Relaxed structures from a DFT study of interstitial H near the interface of SiO2 on Si(001) (model 2)

They can include metastable forms and reference structures, such as a clean host or a free molecule. Learned potentials proposed many of the starting structures, and made any amorphous part.

A periodic cell (H13O168Si334, net moment 1 μB), relaxed in HSE06:
515
Lattice="12.1738 12.1738 0 -12.1738 12.1738 0 0.0833 -0.0539 29.9199" pbc="T T T"
H -0.07 8.152 0.07
H -0.068 20.334 0.074
Si -3.122 6.934 0.229
Si -3.119 19.109 0.222
Si -5.14 10.733 0.549
Si 7.025 10.735 0.548
Si 4.105 5.237 0.676
O -4.335 7.913 0.693
O 7.84 7.905 0.7
Si 4.117 17.417 0.681
Si -11.259 12.552 0.821
Si 0.937 12.568 0.839
O -3.558 17.722 0.924
O -3.568 5.56 0.953
Si -2.12 2.999 1.111
O 3.884 6.783 1.087
Si -1.024 7.738 1.11
H -8.636 13.369 1.132
Si -2.083 15.161 1.088
O 3.891 18.963 1.087
Si -1.025 19.913 1.11
Si 0.015 4.085 1.233
O -10.139 11.409 1.16
O 2.05 11.418 1.173
H 3.527 13.392 1.169
Si -7.256 13.91 1.226
Si 4.915 13.919 1.246
Si 0.036 16.261 1.234
Si -1.256 11.624 1.281
Si 10.901 11.619 1.281
O 2.989 9.089 1.906
O 2.982 21.259 1.902
Si -4.86 8.834 1.96
Si 7.312 8.836 1.957
Si -6.016 12.211 2.223
Si 6.153 12.212 2.229
Si -3.41 16.73 2.216
Si 1.119 2.299 2.275
Si -3.435 4.581 2.257
Si 1.139 14.5 2.311
Si 3.544 7.642 2.43
Si -7.432 15.911 2.368
Si 4.745 15.923 2.382
Si 3.544 19.816 2.432
Si -0.124 6.056 2.481
Si -1.175 9.637 2.486
Si -9.662 10.55 2.464
Si 2.518 10.552 2.475
Si -2.24 13.311 2.491
Si 9.924 13.311 2.497
Si -0.126 18.231 2.48
Si -1.185 21.81 2.487
Si -6.585 7.996 3.523
Si 5.586 7.998 3.52
Si -5.401 16.401 3.494
Si 2.946 2.954 3.639
Si -3.139 9.179 3.634
Si 9.025 9.181 3.637
Si -7.816 11.479 3.616
Si 4.358 11.485 3.632
Si -4.232 12.82 3.642
Si 7.932 12.827 3.649
Si 6.741 16.438 3.551
Si 1.797 6.67 3.714
Si 2.963 15.171 3.689
Si 1.792 18.843 3.713
Si -1.897 5.451 3.841
Si 0.641 10.209 3.846
Si -1.907 17.619 3.828
Si 0.635 22.387 3.839
Si -0.522 1.806 3.879
Si -0.522 13.981 3.884
Si -5.979 18.259 4.823
Si -6.043 6.118 4.906
Si 2.36 4.771 4.984
Si -7.234 9.706 5.027
Si 4.943 9.707 5.038
Si -3.676 10.983 5.027
Si 8.491 10.989 5.03
Si -8.493 13.32 4.97
Si 3.682 13.335 4.986
Si -4.859 14.635 4.989
Si 7.312 14.645 5.002
Si -2.535 7.344 5.056
Si 0.051 12.101 5.139
Si 2.391 17.005 5.056
Si -2.545 19.514 5.052
Si 0.047 24.273 5.133
Si -1.194 3.648 5.169
Si 1.222 8.415 5.188
Si -1.202 15.823 5.165
Si 1.219 20.595 5.177
Si 4.415 5.108 6.005
Si -6.67 13.95 6.342
Si 4.29 17.65 6.312
Si -4.316 6.689 6.413
Si -0.678 7.888 6.444
Si -9.072 9.088 6.408
Si 3.075 9.169 6.414
Si -5.46 10.332 6.409
Si 6.704 10.364 6.419
Si -1.836 11.536 6.41
Si 10.336 11.537 6.41
Si -10.277 12.728 6.415
Si 1.885 12.77 6.426
Si 5.489 14.003 6.359
Si -3.062 15.199 6.426
Si 9.117 15.201 6.433
Si -4.331 18.865 6.409
Si -0.682 20.061 6.436
Si 0.629 4.266 6.495
Si 0.611 16.456 6.49
H 3.996 6.368 7.042
Si -6.066 12.149 7.738
Si 6.095 12.191 7.75
Si -7.266 15.756 7.708
Si 4.882 15.833 7.72
Si 3.679 19.442 7.748
Si 1.254 2.389 7.769
Si -3.67 4.864 7.77
Si -0.031 6.092 7.82
Si -4.891 8.512 7.773
Si 7.269 8.529 7.768
Si -1.238 9.73 7.791
Si -9.691 10.916 7.774
Si 2.465 10.969 7.791
Si -2.435 13.364 7.764
Si 9.741 13.364 7.766
Si 1.242 14.594 7.777
Si -3.673 17.041 7.762
Si -0.037 18.27 7.82
Si -1.241 21.901 7.784
Si 3.57 7.58 8.009
Si -0.587 1.778 9.117
Si 3.067 3.044 9.106
Si -6.711 7.915 9.133
Si -3.068 9.119 9.129
Si 9.101 9.118 9.124
Si 0.612 10.344 9.126
Si -7.881 11.57 9.116
Si 4.291 11.587 9.131
Si -4.253 12.755 9.109
Si 7.923 12.76 9.115
Si -0.594 13.958 9.119
Si 3.066 15.219 9.118
Si -5.489 16.429 9.116
Si 6.687 16.423 9.127
Si 1.83 18.892 9.12
Si 0.619 22.506 9.112
Si -1.854 5.461 9.157
Si 1.761 6.748 9.206
Si 5.498 7.984 9.215
Si -1.86 17.637 9.153
Si -1.226 3.599 10.459
Si 2.445 4.879 10.457
Si -6.077 6.1 10.475
Si 6.094 6.1 10.478
Si -2.449 7.319 10.494
Si -7.306 9.758 10.487
Si 4.883 9.81 10.541
Si -3.648 10.948 10.491
Si 8.526 10.949 10.491
Si 0.013 12.144 10.515
Si -8.504 13.382 10.482
Si 3.666 13.39 10.498
Si -4.889 14.566 10.456
Si 7.289 14.565 10.466
Si -1.234 15.777 10.46
Si 2.44 17.054 10.455
Si -2.453 19.492 10.487
Si 1.224 20.712 10.503
Si 0.022 24.308 10.506
Si 1.185 8.57 10.559
Si 0.601 4.255 11.782
Si 4.271 5.489 11.817
Si -4.267 6.732 11.849
Si -5.481 10.372 11.836
Si -3.062 15.138 11.804
Si 9.12 15.136 11.807
Si 0.598 16.428 11.78
Si 4.271 17.661 11.813
Si -4.267 18.909 11.849
Si -0.632 20.116 11.847
Si -0.66 7.959 11.886
Si -9.131 9.191 11.86
Si 3.04 9.203 11.878
Si 6.709 10.406 11.872
Si -1.816 11.508 11.873
Si 10.365 11.505 11.864
Si -10.313 12.744 11.864
Si 1.856 12.745 11.874
Si -6.689 13.968 11.858
Si 5.486 13.974 11.869
Si 1.248 2.445 13.126
Si -3.672 4.825 13.082
Si -0.055 6.076 13.124
Si 3.686 7.345 13.137
Si 1.244 14.622 13.13
Si -3.675 17 13.08
Si -0.054 18.247 13.118
Si 3.687 19.516 13.131
Si -4.825 8.607 13.211
Si 7.35 8.611 13.213
Si -2.47 13.316 13.203
Si 9.711 13.311 13.201
Si -7.27 15.834 13.164
Si 4.904 15.84 13.169
Si -1.211 9.739 13.342
Si -9.744 10.95 13.338
Si -6.143 12.13 13.255
Si 6.038 12.153 13.284
Si -1.193 21.899 13.315
Si 2.427 10.957 13.355
Si -0.575 1.796 14.434
Si 1.798 6.746 14.366
Si -0.58 13.973 14.436
Si -1.904 17.598 14.449
Si 1.799 18.918 14.362
Si 3.081 3.042 14.48
Si -1.904 5.424 14.454
Si -6.658 7.965 14.498
Si 5.517 7.969 14.501
Si 3.079 15.218 14.483
Si -5.432 16.441 14.516
Si 6.745 16.442 14.519
Si -4.308 12.694 14.589
Si 7.879 12.706 14.602
Si -3.054 9.177 14.705
Si 9.135 9.171 14.692
Si -7.909 11.502 14.739
Si 0.597 10.355 14.768
Si 4.265 11.509 14.752
Si 0.601 22.525 14.755
Si 2.545 4.987 15.666
Si 2.542 17.162 15.668
Si -1.203 3.597 15.762
Si -5.817 6.208 15.793
Si -2.776 7.116 15.849
Si -4.777 14.617 15.841
Si -1.205 15.774 15.764
Si -5.817 18.382 15.792
Si -2.773 19.288 15.845
Si -8.512 13.462 15.941
Si 7.404 14.625 15.853
Si -0.022 0.151 16
Si 1.156 8.351 15.963
Si -0.027 12.33 16.006
Si 3.661 13.47 15.95
Si 1.158 20.524 15.956
Si -7.316 9.571 16.103
Si 4.859 9.573 16.108
Si 8.489 10.988 16.147
Si -3.698 10.992 16.153
O -4.306 6.658 16.414
O -4.304 18.832 16.409
Si 0.612 4.487 16.922
Si 0.61 16.665 16.926
Si 4.227 6.038 16.997
Si 4.227 18.212 16.997
Si -0.693 7.286 17.107
Si -0.692 19.463 17.102
Si -2.074 12.452 17.231
Si 10.107 12.45 17.23
Si -6.617 14.165 17.178
Si 5.559 14.169 17.184
Si -2.826 14.776 17.17
Si 9.355 14.778 17.177
Si 3.21 8.219 17.272
Si -10.382 13.103 17.326
Si 1.788 13.109 17.331
Si 3.209 20.393 17.269
Si -5.436 9.969 17.537
Si 6.745 9.969 17.534
O -0.058 5.851 17.562
O -0.059 18.03 17.566
O -6.867 15.517 18.044
O 5.315 15.521 18.051
H -10.014 11.981 18.223
H 2.156 11.985 18.227
O -6.174 13.029 18.241
O 5.998 13.029 18.244
Si 1.461 3.017 18.491
O -0.847 8.063 18.514
Si 1.462 15.197 18.494
O -0.847 20.252 18.503
O -3.034 3.366 18.638
O -3.048 15.538 18.63
Si 4.269 4.413 18.669
Si 4.273 16.59 18.672
O 2.997 8.499 18.881
O 2.998 20.673 18.878
O 2.891 3.624 19.006
Si -6.163 11.619 19.011
Si 6.016 11.618 19.012
O 2.895 15.799 19.004
O -2.237 10.163 19.149
O 9.93 10.167 19.159
Si -4.892 8.411 19.348
Si 7.283 8.409 19.344
O -3.342 7.867 19.42
Si -1.677 11.659 19.387
Si 10.499 11.661 19.388
O -3.34 20.037 19.413
O -5.915 7.142 19.5
O 6.258 7.142 19.495
Si -1.924 8.642 19.54
Si -1.925 20.817 19.536
O -7.646 11.378 19.624
O 4.535 11.371 19.626
O 0.486 2.947 19.782
O -0.11 11.703 19.847
O 0.494 15.134 19.79
O -0.108 23.876 19.847
O 4.881 4.947 20.065
O 4.88 17.124 20.07
O -5.114 11.709 20.245
O 7.066 11.711 20.246
Si -3.263 15.382 20.231
Si 8.914 15.386 20.238
Si 2.94 8.315 20.489
O -4.27 14.155 20.505
O 7.905 14.16 20.506
Si 2.94 20.49 20.487
Si 5.386 6.366 20.639
H -5.11 9.232 20.56
H 7.068 9.229 20.557
O -2.53 12.235 20.638
O 9.649 12.246 20.636
Si 5.386 18.542 20.644
O -9.844 12.198 20.804
O 2.33 12.194 20.797
O -1.847 2.894 20.943
O 1.446 7.895 20.938
O -1.846 15.061 20.929
O 1.446 20.07 20.935
O -3.918 4.5 20.974
O 4.076 7.262 20.989
O -1.192 8.652 20.968
Si -8.522 11.265 20.97
Si 3.653 11.263 20.969
Si -4.052 12.641 21.016
Si 8.125 12.645 21.016
O -3.917 16.67 20.97
O 4.076 19.44 20.991
O -1.193 20.818 20.963
Si -0.265 2.765 21.188
O -8.939 9.73 21.189
O 3.238 9.728 21.193
Si -11.421 12.113 21.169
Si 0.754 12.112 21.166
Si -0.267 14.939 21.189
Si 0.029 7.905 21.72
Si 0.029 20.075 21.717
O 0.182 1.325 21.76
O -0.458 6.373 21.82
O 0.184 13.498 21.756
O -0.452 18.542 21.817
O -5.856 5.99 21.922
O -5.855 18.163 21.916
O -7.628 11.697 22.233
O 4.541 11.701 22.234
O 0.134 3.858 22.289
O 0.636 10.99 22.292
O 0.118 16.026 22.3
Si -4.826 16.958 22.294
Si 7.348 16.96 22.299
O 0.63 23.162 22.291
H -4.234 12.509 22.462
H 7.945 12.512 22.463
O -5.584 15.59 22.738
O 6.59 15.591 22.744
Si -0.164 5.283 22.959
Si -0.166 17.457 22.962
O 0.128 8.636 23.17
O 0.122 20.807 23.167
O -3.921 5.213 23.578
Si 0.052 10.208 23.558
O -3.922 17.387 23.573
Si 0.048 22.379 23.557
O 1.146 5.779 23.736
O -7.188 13.732 23.734
O 4.982 13.737 23.735
O 1.147 17.949 23.738
O -1.46 10.734 23.802
O 10.711 10.735 23.805
Si -7.565 12.17 23.768
Si 4.604 12.176 23.77
O -1.362 5.285 24.023
O -1.364 17.474 24.025
Si -6.058 14.814 24.079
Si 6.114 14.815 24.085
O -9.013 11.915 24.438
O 3.158 11.92 24.443
Si -2.752 4.785 24.622
O -6.45 11.382 24.615
O 5.72 11.389 24.615
Si -2.754 16.966 24.619
O -2.627 3.174 24.755
O -3.961 10.624 24.784
O 8.205 10.622 24.784
O -4.838 14.041 24.825
O 7.331 14.038 24.833
O -2.624 15.355 24.75
O 0.976 10.497 24.86
O 0.978 22.664 24.855
O 3.228 5.219 25.031
O 5.601 6.347 24.958
O -5.845 8.865 24.963
O 6.315 8.872 24.964
Si -2.445 11.091 25.031
Si 9.722 11.085 25.034
O 3.228 17.393 25.037
O 5.602 18.52 24.963
O -6.704 15.91 25.06
O 5.47 15.911 25.067
Si 1.646 5.399 25.207
O -2.516 12.708 25.215
O 9.651 12.702 25.228
Si 1.645 17.571 25.21
Si -5.443 10.378 25.353
Si 6.723 10.383 25.355
Si -3.339 14.087 25.443
Si 4.739 5.089 25.496
Si -9.786 10.977 25.492
Si 2.387 10.982 25.498
Si 8.831 14.083 25.452
Si 4.739 17.264 25.503
O 0.974 3.975 25.631
O 0.973 16.147 25.634
Si -6.134 7.591 25.892
Si 6.033 7.593 25.888
O -8.867 9.71 25.893
O 3.302 9.711 25.897
O -2.985 5.464 26.077
O -2.99 17.644 26.073
O 1.269 6.615 26.21
O -1.862 10.191 26.238
O 1.267 18.788 26.213
O -1.873 22.347 26.234
O -9.272 14.613 26.574
O 2.905 14.617 26.573
O -4.812 7.231 26.745
O 7.358 7.239 26.739
O 0.442 1.556 26.84
Si 1.373 2.905 26.787
Si 1.377 15.08 26.791
O -7.332 7.901 26.928
O 4.835 7.896 26.925
O -10.042 11.753 26.88
O 2.135 11.756 26.888
O 0.446 13.732 26.854
O -5.508 10.53 26.981
O 6.655 10.541 26.983
O -3.402 14.375 27.028
O 8.767 14.377 27.036
O 4.74 5.138 27.111
O 4.741 17.315 27.118
H -8.558 14.811 27.185
H 3.618 14.81 27.187
Si -3.906 6.013 27.288
Si -8.448 8.994 27.291
Si 3.72 8.99 27.292
Si -3.908 18.198 27.284
O -0.159 8.502 27.506
O -0.16 20.673 27.511
Si 1.083 7.427 27.598
Si -1.047 9.874 27.583
Si 1.087 19.603 27.6
Si -1.054 22.042 27.58
Si -11.283 12.396 27.677
Si 0.899 12.4 27.692
O -4.87 16.98 27.771
O 7.304 16.968 27.768
O 2.417 8.29 27.936
O -0.168 11.205 27.871
O 2.42 20.469 27.933
O -0.179 23.377 27.852
O -6.739 15.077 28.094
O 5.422 15.077 28.103
O 1.148 3.689 28.164
O 1.16 15.869 28.167
Si -6.403 16.668 28.156
Si 5.771 16.666 28.161
O -7.75 10.04 28.324
O 4.418 10.033 28.328
O -6.661 12.452 28.277
O 5.484 12.452 28.29
Si -6.337 10.854 28.362
Si 5.824 10.856 28.366
O -3.041 6.576 28.542
O -2.887 12.314 28.523
O 9.286 12.32 28.53
Si -3.293 13.879 28.544
O -3.04 18.768 28.531
Si 8.868 13.881 28.553
O 0.909 6.276 28.741
O 0.921 18.454 28.748
O -2.167 9.78 28.773
O -2.173 21.955 28.771
Si -6.304 13.832 29.049
Si 5.85 13.831 29.059
O -10.913 12.887 29.176
O 1.275 12.897 29.189
Si 1.299 4.788 29.314
O -4.713 13.983 29.301
O 7.443 13.969 29.303
Si 1.317 16.966 29.316
O -2.322 2.644 29.424
O -2.287 14.803 29.403
Si -2.776 11.081 29.603
Si 9.388 11.079 29.603
O -6.698 17.288 29.608
O 5.489 17.287 29.615
O 2.862 4.733 29.784
O 2.881 16.907 29.782
